Calculated properties

* Ge(111) surface with each topmost Ge atom bonded to one H atom, etch step (*Ge)GeH(OH)2 + HCl(g) → *GeH + GeHCl(OH)2(g) (HCl breaking the last Ge-Ge back bond), periodic slab with a lateral area of 1.25 nm²: transition-state theory on HSE06-D3(BJ)//r²SCAN+rVV10 (remark: r2SCAN+rVV10 missed its lab check on barriers) common logarithm of the rate in s⁻¹ per empty site for crossing the barrier from the gas at 1 Torr and 25 °C -17.1, common logarithm of the rate in s⁻¹ per empty site for crossing the barrier from the gas at 1 Torr and 250 °C -8.8, common logarithm of the rate in s⁻¹ per empty site for crossing the barrier from the gas at 1 Torr and 600 °C -4.3, log₁₀ of the surface reaction rate constant k (s⁻¹) from the adsorbed state at 25 °C -13.3, log₁₀ of the surface reaction rate constant k (s⁻¹) from the adsorbed state at 250 °C -2.4, log₁₀ of the surface reaction rate constant k (s⁻¹) from the adsorbed state at 600 °C 3.4
* α-cristobalite SiO2(101) with 4.9 single silanols per nm², reaction O-NbF4* + H2O → O-NbF3(OH)* + HF (co-reactant's ligand exchange; following O-H* + NbF5 → O-NbF4* + HF; the grafted Nb is bonded to one O and one OH of the surface), 1.63 nm² cell: transition-state theory on HSE06-D3(BJ)//r²SCAN+rVV10 with a ωB97M-V cluster correction (remark: r2SCAN+rVV10 missed its lab check on barriers; the products lie above the transition state) log_10 r for barrier crossing from the gas phase (r in s⁻¹ per unoccupied site, p = 1 Torr, T = 200 °C) 1.1, log_10 r for barrier crossing from the gas phase (r in s⁻¹ per unoccupied site, p = 1 Torr, T = 300 °C) 1.2, log_10 r for barrier crossing from the gas phase (r in s⁻¹ per unoccupied site, p = 1 Torr, T = 400 °C) 1.2, log10 k for the surface reaction of the adsorbed reactant (k in s⁻¹, 100 °C) 0.8, log10 k for the surface reaction of the adsorbed reactant (k in s⁻¹, 200 °C) 3.2, log10 k for the surface reaction of the adsorbed reactant (k in s⁻¹, 300 °C) 4.7